Simulation summary

Zr5GeTa2C2 (space group I4/mmm, no. 139)
functional: PET-MAD-S 1.6 (machine-learned potential)
remark: doubtful: the cell and its end members may not have kept one structure
enthalpy of mixing ΔH_mix from the Pm-3m end members Zr3TaC and Ge3TaC: -101.5 meV/atom